Ir2GeSi2 (I4/mmm), (001) plane strained biaxially by +0.75% by DFT (PBEsol) → V/N 15.9 Å^3/atom
Sc2AgGeN4 (P-6m2) by DFT (PBEsol) → V/N 12.7 Å^3/atom
orthorhombic ZnSnN2 (Pna21) by DFT-LDA → V/N 13.1 Å^3/atom
Sc2GaAl3N6 (Cm), (100) plane strained biaxially by -1% by PET-OMAD-S+D3(BJ) (machine-learned potential) → V/N 9.2 Å^3/atom